Calculated properties

Compound	Space group	Case	Method	Remark	Result
diamond cubic Si	Fd-3m	S on Si's site, net spin 1 μB at charge +1 and 0 μB at charge 0	r²SCAN	such barriers missed their lab check, and real ones can be far lower	Marcus barrier for conduction-band electron capture by the +1 charge state 0.48 eV
wurtzite GaN	P63mc	Ir on Ga's site, net spin 0 μB at charge +2 and 1 μB at charge +1	DD-r²SCAN	such barriers missed their lab check, and real ones can be far lower	Marcus barrier for conduction-band electron capture by the +2 charge state 0.88 eV; ΔEb for hole capture, q = +1 (classical, from potential energy curves along the configuration coordinate) 0.36 eV; Marcus barrier for hole capture in charge state +1 0.30 eV
diamond-cubic germanium	Fd3̄m	substitutional iridium dopant, total magnetization (μB): 1 for q = 0, 0 for q = -1	HSE	the spin is unsure; such barriers missed their lab check, and real ones can be far lower	Marcus barrier for conduction-band electron capture by the 0 charge state 0.02 eV; Marcus barrier for hole capture in charge state -1 0.14 eV
α-alumina	R3̄c	gallium-for-aluminum substitution, total magnetization (μB): 1 for q = +1, 0 for q = 0	HISS	from an extrapolated curve; such barriers missed their lab check, and real ones can be far lower	Marcus barrier for hole capture in charge state 0 0.15 eV
4H-silicon carbide	-	silicon-site vacancy neighboring a fluorine-for-carbon substitution, at the hexagonal Si site and the quasi-cubic C site, total magnetic moment 2 μB (charge +1) and 1 μB (charge 0), metastable state of charge 0	HISS	such barriers missed their lab check, and real ones can be far lower	Marcus barrier for conduction-band electron capture by the +1 charge state 0.81 eV; ΔEb for hole capture, q = 0 (classical, from potential energy curves along the configuration coordinate) 2.25 eV; Marcus barrier for hole capture in charge state 0 1.56 eV
baddeleyite (zirconia)	-	rhenium-for-zirconium substitution, total magnetization (μB): 1 for q = +2, 2 for q = +1	HSE	the host also self-traps holes; such barriers missed their lab check, and real ones can be far lower	Marcus barrier for hole capture in charge state +1 0.26 eV
m-hafnium oxide	-	carbon interstitial, spin state with total moment 1 μB for defect charge -1 and 0 μB for defect charge -2, metastable form of the defect at charge -1	DD-r²SCAN	one charge is never the lowest (negative U); the host also self-traps holes; such barriers missed their lab check, and real ones can be far lower	Marcus barrier for hole capture in charge state -2 1.55 eV
bixbyite indium oxide	-	indium-site vacancy, In site, CN = 6 (O), d_avg = 2.18 Å, M = 1 μB (q = -2), 0 μB (q = -3), metastable at q = -2	DD-r²SCAN	one charge is never the lowest (negative U); the host also self-traps holes; such barriers missed their lab check, and real ones can be far lower	Marcus barrier for hole capture in charge state -3 0.28 eV
beta-silicon nitride	-	nitrogen-site vacancy neighboring a germanium-for-silicon substitution, N site, CN = 3 (Si), d_avg = 1.73 Å, M = 0 μB (q = +1), 1 μB (q = 0), metastable at q = +1	DD-r²SCAN	such barriers missed their lab check, and real ones can be far lower	Marcus barrier for conduction-band electron capture by the +1 charge state 1.67 eV; ΔEb for hole capture, q = 0 (classical, from potential energy curves along the configuration coordinate) 1.59 eV; Marcus barrier for hole capture in charge state 0 0.91 eV
alpha-quartz silica	-	palladium-for-silicon substitution, spin state with total moment 1 μB for defect charge -1 and 0 μB for defect charge -2, metastable form of the defect at charge -2	DD-r²SCAN	a lower electronic state was found; other motions may carry the capture; a lower state was found; such barriers missed their lab check, and real ones can be far lower	Marcus barrier for conduction-band electron capture by the -1 charge state 1.17 eV
monoclinic gallium oxide	-	technetium-for-gallium substitution, Ga site, CN = 4 (O), d_avg = 1.84 Å, M = 1 μB (q = +3), 2 μB (q = +2), metastable at q = +2	HSE	such barriers missed their lab check, and real ones can be far lower	Marcus barrier for conduction-band electron capture by the +3 charge state 0.98 eV
zinc-blende SiGe	F-43m	S on Si's site, an ordered alloy, net spin 1 μB at charge +1 and 0 μB at charge 0	DD-r²SCAN	such barriers missed their lab check, and real ones can be far lower	Marcus barrier for conduction-band electron capture by the +1 charge state 1.08 eV
ordered Hf₀.₅Zr₀.₅O₂	Pc	platinum-for-hafnium substitution, total magnetization (μB): 1 for q = -3, 0 for q = -4	HSE	it has rearranged away from the named sites; one charge is never the lowest (negative U); one vibration describes it poorly; the host also self-traps holes; such barriers missed their lab check, and real ones can be far lower	Marcus barrier for hole capture in charge state -4 0.83 eV
IGZO	P2/m	nitrogen interstitial, ordered-cation model, N↑ − N↓ equivalent to 0 μB at q = +3 and 1 μB at q = +2	DD-r²SCAN	an unsure charge correction; such barriers missed their lab check, and real ones can be far lower	Marcus barrier for conduction-band electron capture by the +3 charge state 0.25 eV; ΔEb for hole capture, q = +2 (classical, from potential energy curves along the configuration coordinate) 0.00 eV; Marcus barrier for hole capture in charge state +2 0.01 eV
wurtzite aluminum nitride	P6₃mc	aluminum-site vacancy neighboring an yttrium-for-aluminum substitution, spin state with total moment 2 μB for defect charge -1 and 1 μB for defect charge -2, metastable form of the defect at charge -2	HISS	such barriers missed their lab check, and real ones can be far lower	Marcus barrier for conduction-band electron capture by the -1 charge state 2.13 eV; Marcus barrier for hole capture in charge state -2 1.08 eV